Simulation summary

r2SCAN meta-GGA run on Sc2Se, film, in (100) orientation,, approximately 7 Å thick, with Lu on the outermost Sc sites finished: work function = 3.38 eV